Simulation summary

| Formula | Space group | Theory | Result |
|---|---|---|---|
| rhombohedral ordered Ba₀.₇₅Ca₀.₂₅Pt₂ | R3m | r²SCAN | Ca-site Vzz -0.11 ×10²¹ V/m²; quadrupole asymmetry parameter for calcium 0.00; size of the Ca NMR quadrupolar coupling CQ 0.112 MHz; highest-frequency Ca NQR line 0.024 MHz |
| orthorhombic Al₅BaCuNi | Imm2 | r²SCAN | mean Bader basin volume V_Bader of Ba 25.3 Å3; mean Bader basin volume V_Bader of Ni 28.8 Å3; mean Bader basin volume V_Bader of Cu 27.1 Å3; mean Bader basin volume V_Bader of Al 13.3 Å3 |